Simulation summary

Within GFN1-xTB (tight binding), fluorite-type nickel disilicide (uniaxial [001] strain of -3%) is found to have a lowest optical phonon at the zone centre (negative if imaginary) of 161.7 cm⁻¹.
Within SevenNet-0 (machine-learned potential), Ba3ZrNb2O9 (space group Cmmm) is found to have a lowest optical phonon at the zone centre (negative if imaginary) of 71.29 cm⁻¹.
Within PBE+D3(BJ), rhombohedral ordered Mo₀.₂₅W₀.₇₅S₂ (space group R3m) (-0.75% (0001) biaxial strain) is found to have a lowest optical phonon at the zone centre (negative if imaginary) of 133.1 cm⁻¹, a mean electronic relative permittivity of 11.97 and a long-wavelength refractive index (mean over directions) of 3.460.
orthorhombic SbAlPAs (space group Pmm2) was studied in DFT-PBE, where its lowest optical phonon at the zone centre (negative if imaginary) equals 91.14 cm⁻¹.
Within DFT (r2SCAN), AlIn3P4 (space group P-43m) is found to have a lowest optical phonon at the zone centre (negative if imaginary) of 70.09 cm⁻¹.
Within PET-OMAD-S (machine-learned potential), tetragonal InAsN₂ (space group P4̄m2) is found to have a lowest optical phonon at the zone centre (negative if imaginary) of 133.7 cm⁻¹.
Within WC, a 2D form of PbCl₂ (lead(II) chloride) is found to have a lowest optical phonon at the zone centre (negative if imaginary) of 87.71 cm⁻¹.
trigonal ordered In₀.₅Sc₀.₅N (space group P3m1) (uniaxial [11̄00] strain of +1%) was studied in DFT-PBEsol, where its lowest optical phonon at the zone centre (negative if imaginary) equals 122.4 cm⁻¹ and its mean electronic relative permittivity equals 6.976.
AlBN2 (space group P3m1) was studied in DFT-PBE, where its lowest optical phonon at the zone centre (negative if imaginary) equals 304.3 cm⁻¹, its mean electronic relative permittivity equals 4.912, its long-wavelength refractive index (mean over directions) equals 2.216 and its birefringence (extraordinary less ordinary index) equals -0.007.
monoclinic Ru₅Nb₃HfTi (space group Pm) was studied in SevenNet-l3i5 (machine-learned potential), where its lowest optical phonon at the zone centre (negative if imaginary) equals 15.08 cm⁻¹.
Within DFT-PBE, cubic ordered GeZr₀.₅Ti₀.₅O₃ (space group Fm3̄m) is found to have a lowest optical phonon at the zone centre (negative if imaginary) of -249.2 cm⁻¹, a mean electronic relative permittivity of 9.010, a long-wavelength refractive index (mean over directions) of 3.002 and a birefringence (extraordinary less ordinary index) of 0.000.
Within optB88-vdW, RuO2 (space group P42/mnm) (+1% uniaxial strain along [001], other dimensions held) is found to have a lowest optical phonon at the zone centre (negative if imaginary) of 169.8 cm⁻¹.
Within DFT-PBE, tetragonal Ag₂Sc (space group I4/mmm) is found to have a lowest optical phonon at the zone centre (negative if imaginary) of 119.4 cm⁻¹.
tetragonal ordered Sn₀.₅Si₀.₅C (space group P4̄m2) was studied in DFT-PBE, where its lowest optical phonon at the zone centre (negative if imaginary) equals 237.5 cm⁻¹.
trigonal ordered In₀.₇₅Ga₀.₂₅Se₀.₇₅S₀.₂₅ (space group P3m1) was studied in r2SCAN+rVV10, where its lowest optical phonon at the zone centre (negative if imaginary) equals 18.69 cm⁻¹.
Within PET-OMat-S (machine-learned potential), Co2Ni (space group Cm) is found to have a lowest optical phonon at the zone centre (negative if imaginary) of 150.5 cm⁻¹.
orthorhombic WMg (space group Cmmm) (-1.5% (001) biaxial strain) was studied in PET-OMAD-S (machine-learned potential), where its lowest optical phonon at the zone centre (negative if imaginary) equals 106.3 cm⁻¹.
PbMgSSe (space group P3m1) was studied in PET-MAD-S 1.6 (machine-learned potential), where its lowest optical phonon at the zone centre (negative if imaginary) equals 15.30 cm⁻¹.
Within MACE-MPA-0 (machine-learned potential), Pb2LaNbO6 (space group Pmm2) is found to have a lowest optical phonon at the zone centre (negative if imaginary) of -111.2 cm⁻¹.
orthorhombic NiCo₂Nb (space group Pmm2) was studied in PET-OMat-S (machine-learned potential), where its lowest optical phonon at the zone centre (negative if imaginary) equals 123.0 cm⁻¹.
Within DFT (r2SCAN), InC (space group P63/mmc) is found to have a lowest optical phonon at the zone centre (negative if imaginary) of 70.72 cm⁻¹.
cubic Co₃Pd (space group Pm3̄m) was studied in MACE-MPA-0 (machine-learned potential), where its lowest optical phonon at the zone centre (negative if imaginary) equals 92.26 cm⁻¹.
Within MEAM (force field), trigonal PdCo₆ (space group P3̄m1) is found to have a lowest optical phonon at the zone centre (negative if imaginary) of 33.67 cm⁻¹.
Within DFT (LDA), Al4P2AsSb (space group P-42m) (-3.6% uniaxial strain along [110]) is found to have a lowest optical phonon at the zone centre (negative if imaginary) of 80.47 cm⁻¹.
Within rev-vdW-DF2, NiCl2 (space group R-3m) (on the lattice of NiBr2) is found to have a lowest optical phonon at the zone centre (negative if imaginary) of 151.9 cm⁻¹.
SiGe7 (space group Amm2) (+1% uniaxial strain along [010]) was studied in DFT-PBE, where its lowest optical phonon at the zone centre (negative if imaginary) equals 59.91 cm⁻¹.
Within AM05, cubic TaAlPb₂O₆ (space group Fm3̄m) is found to have a lowest optical phonon at the zone centre (negative if imaginary) of 71.63 cm⁻¹.
monoclinic ordered Mg₀.₂₅Cd₀.₂₅Zn₀.₅S (space group Cm) was studied in MACE-MPA-0 (machine-learned potential), where its lowest optical phonon at the zone centre (negative if imaginary) equals 55.83 cm⁻¹.
Within PET-MAD-S 1.6 (machine-learned potential), SnMgSeTe (space group P3m1) is found to have a lowest optical phonon at the zone centre (negative if imaginary) of 51.10 cm⁻¹.
Within PET-OMat-S (machine-learned potential), tetragonal PdPtFe₂ (space group I4/mmm) is found to have a lowest optical phonon at the zone centre (negative if imaginary) of 105.7 cm⁻¹.
Within DFT-PBEsol, delta-SnAu (uniaxially strained by +2% along [112̄0], zero transverse strain) is found to have a lowest optical phonon at the zone centre (negative if imaginary) of 49.14 cm⁻¹.
Within PET-OMat-S (machine-learned potential), monoclinic ordered Hf₀.₄Zr₀.₂Ti₀.₄N (space group Cm) is found to have a lowest optical phonon at the zone centre (negative if imaginary) of 124.8 cm⁻¹.